| Formula | Space group | Functional | Result |
|---|---|---|---|
| AgGaSeTe | #9 | GLLB-SC | hole mass (harmonic mean over directions) 0.163 m_e |
| YScN2 | #156 | MACE-MPA-0 (machine-learned potential) | volume 13.2 Å³ per atom |